EAM (force field) predicts that tetragonal CoNi2Cu2 in I4/mmm has a shear modulus (Hill average) of 72.59 GPa, a Young's modulus (Hill average) of 188.3 GPa, an elastic constant C11 of 279.1 GPa, an elastic constant C12 of 61.83 GPa, an elastic constant C13 of 125.8 GPa and an elastic constant C33 of 205.1 GPa.

EAM (force field) predicts that orthorhombic Ta2WMo2 in Fmmm has a shear modulus (Hill average) of 103.1 GPa, a Young's modulus (Hill average) of 271.1 GPa, a Poisson's ratio (Hill average) of 0.315, a longitudinal speed of sound in a polycrystal of 5.061 km/s, a transverse speed of sound in a polycrystal of 2.632 km/s and an elastic Debye temperature of 344.8 K.

MACE-MPA-0 (machine-learned potential) gives orthorhombic Pt2Pd3 in Immm a shear modulus (Hill average) of 57.38 GPa and a Young's modulus (Hill average) of 156.5 GPa.

rigid-ion Morse (force field) predicts that orthorhombic BaSrTiSnO6 in Pmmm has a shear modulus (Hill average) of 90.87 GPa, a Young's modulus (Hill average) of 229.2 GPa and a highest zone-centre vibration of the computed cell of 751.4 cm⁻¹.

PET-OMat-S (machine-learned potential) gives triclinic Zr3WO8 in P1 a shear modulus (Hill average) of 88.94 GPa, a Young's modulus (Hill average) of 232.0 GPa, a highest zone-centre vibration of the computed cell of 706.1 cm⁻¹, a Poisson's ratio (Hill average) of 0.304, a longitudinal speed of sound in a polycrystal of 6.832 km/s and a transverse speed of sound in a polycrystal of 3.623 km/s.

MACE-MPA-0 (machine-learned potential) predicts that tetragonal Zr4CoAu in I422 has a shear modulus (Hill average) of 24.10 GPa, a Young's modulus (Hill average) of 68.01 GPa, an elastic constant C11 of 162.1 GPa, an elastic constant C12 of 127.0 GPa, an elastic constant C13 of 94.18 GPa and an elastic constant C33 of 189.6 GPa.

SevenNet-0 (machine-learned potential) gives Ta2NbAl9 in C2/m a shear modulus (Hill average) of 26.41 GPa and a Young's modulus (Hill average) of 74.13 GPa.

PBEsol predicts that orthorhombic Al2In2Sb3As in Cmm2 has a shear modulus (Hill average) of 25.74 GPa, a Young's modulus (Hill average) of 66.13 GPa, an energy of mixing from In4Sb3As and Al4Sb3As in the P-43m structure of 7.907 meV/atom, a Poisson's ratio (Hill average) of 0.285, a Vickers hardness (empirical estimate) of 3.886 GPa and a longitudinal speed of sound in a polycrystal of 4.142 km/s.

PET-OMat-S (machine-learned potential) predicts that InGa2Al3AsP5 in Cm has a shear modulus (Hill average) of 41.94 GPa, a Young's modulus (Hill average) of 105.4 GPa, a highest zone-centre vibration of the computed cell of 412.7 cm⁻¹ and an energy of mixing from InGa2Al3As6 and InGa2Al3P6 in the Cm structure of 6.375 meV/atom.

PBEsol predicts that orthorhombic In4Ga2P3Sb3 in Pmm2 has a shear modulus (Hill average) of 27.27 GPa, a Young's modulus (Hill average) of 70.31 GPa, a Poisson's ratio (Hill average) of 0.289 and a Vickers hardness (empirical estimate) of 4.118 GPa.

PET-OMat-S (machine-learned potential) gives rhombohedral Ti3NbN4 in R-3m a shear modulus (Hill average) of 140.8 GPa, a Young's modulus (Hill average) of 360.7 GPa, an elastic constant C11 of 450.3 GPa, an elastic constant C12 of 166.6 GPa, an elastic constant C13 of 202.8 GPa and an elastic constant C33 of 420.3 GPa.

rigid-ion Morse (force field) predicts that orthorhombic BaSrZrTiO6 in Pmm2 (remark: doubtful) has a shear modulus (Hill average) of 95.26 GPa, a Young's modulus (Hill average) of 241.2 GPa, a highest zone-centre vibration of the computed cell of 901.2 cm⁻¹, a Poisson's ratio (Hill average) of 0.266, a longitudinal speed of sound in a polycrystal of 7.267 km/s and a transverse speed of sound in a polycrystal of 4.101 km/s.